Compound; Space group; System; Theory; Remark; Relaxation energy in charge state +2, from the equilibrium geometry of charge state +1 [eV]; Huang–Rhys factor S for relaxation in charge state +2 from the geometry of charge state +1; Effective phonon frequency ħΩ for charge state +2 in the +2/+1 configuration coordinate diagram [meV]; Relaxation energy in charge state +1, from the equilibrium geometry of charge state +2 [eV]; Huang–Rhys factor S for relaxation in charge state +1 from the geometry of charge state +2; Effective phonon frequency ħΩ for charge state +1 in the +2/+1 configuration coordinate diagram [meV]
alpha-alumina; R3̄c; pair made of substitutional C on the O site and an O vacancy defect (C_O–Vac_O), spin magnetic moments of 0 and 1 μB in charge states +2 and +1, respectively, metastable in charge state +1; r2SCAN meta-GGA; "it has rearranged away from the named sites; a lower electronic state was found; such values missed their lab check"; 1.92; 35; 49; 3.11; 59; 49